Computed values

neutral Cd atom interacting with a neutral Hg atom in vacuum, lowest state found, E(AB) − E(A) − E(B) | scalar-relativistic Hartree-Fock (remark: not checked against measurements) | interaction energy (2.6 Å apart): 0.979 eV | interaction energy (2.8 Å apart): 0.589 eV | interaction energy (3 Å apart): 0.371 eV
isolated slab with 8 metal-atom layers built from bulk P21/c Hf0.5Zr0.5O2 in the (110) orientation, Hf/Zr alternating plane by plane, εxx = εyy = -3%, unpassivated | r2SCAN+rVV10 (remark: not checked against measurements) | effective coordination number in cation layer 1 (counted from the face with the higher vacuum level): 5.4 | effective coordination number in cation layer 2 (counted from the face with the higher vacuum level): 6.6 | effective coordination number in cation layer 3 (counted from the face with the higher vacuum level): 6.8 | effective coordination number in cation layer 4 (counted from the face with the higher vacuum level): 6.7 | effective coordination number in cation layer 5 (counted from the face with the higher vacuum level): 6.8 | effective coordination number in cation layer 6 (counted from the face with the higher vacuum level): 6.8
gaseous AlHMe2, name: hydridodimethylaluminium (DMAH) | CCSD(T)//ωB97X-D3(BJ) | vertical ionization energy: 10.18 eV | adiabatic ionization energy: 9.26 eV
C in place of one Ni atom in the top plane of the ferromagnetic Ni(100) surface, C relaxes off the site | RPBE on rescaled rev-vdW-DF2 geometries (remark: the same calculation in rev-vdW-DF2 missed its lab check on pure metals) | substitution energy (C taken from gaseous CH4 minus 2 H2, Ni returned to ferromagnetic solid Ni): 2.07 eV | segregation energy (from the like site 5.2 Å deep, negative if this site is favored): -1.26 eV
a-HfO2 with 6.7 OH/nm², reaction O-H* + Ti(OiPr)4 → O-Ti(OiPr)3* + iPrOH (first ligand exchange), A = 1.19 nm² per surface cell | ωB97M-V//r2SCAN+rVV10 (remark: not checked against measurements; one patch of a glass that a learned potential made) | adsorption energy before reaction (negative if bound): -2.75 eV | reaction energy (from the separated reactants to the separated products): -1.09 eV | reaction energy (from the separated reactants to the separated products, at the best site found): -1.82 eV | reaction energy (from the separated reactants to the adsorbed products, before desorption): -2.39 eV | desorption energy of the gaseous product: 1.30 eV
EtOH adsorbed on hydroxylated α-Al2O3(0001), with 15.3 bridging OH per nm², associative (non-dissociative) adsorption at 0.73 nm⁻² | rev-vdW-DF2//r2SCAN+rVV10 (remark: not checked against measurements) | adsorption energy (negative if bound): -0.73 eV
SiH3 adsorbed on the (110) facet of Mo3Si with Si as the terminating layer | rev-vdW-DF2 | shortest bond from adsorbate Si to surface Mo: 2.49 Å | shortest bond from adsorbate Si to surface Si: 2.53 Å | shortest bond from adsorbate H to surface Mo: 1.80 Å | longest Si-H bond length within the adsorbate: 1.76 Å
a Si dangling bond (backed by three O) near the interface of SiO2 on Si(001) (model 2), 2.6 Å into the amorphous SiO2 from interface 1 | r2SCAN (remark: one site in one model; one charge is only metastable; the same calculation in HSE06 missed its lab check) | transition level above valence band of Si (0/-1): 1.25 eV